Calculated properties

[r²SCAN] a-InGaZnO4 (low density, 5.24 g/cc), O atom (neighbours Ga at 1.82 Å (which has 4 O), Ga at 1.87 Å (3 O), In at 2.24 Å (6 O); 3.09 Å from the defect) at an O vacancy (charge +1; the missing O was bonded to 2 Ga and 1 Zn; nearest metals Zn at 1.8 Å, Ga at 1.8 Å, Ga at 2.8 Å, Ga at 3.7 Å and In at 3.9 Å) (remark: a learned potential made the glass; this form is never the stable one in HSE06): s contribution to the local spin moment in the PAW sphere = 0.005 electrons, atomic p spin population (PAW sphere) = 0.055 electrons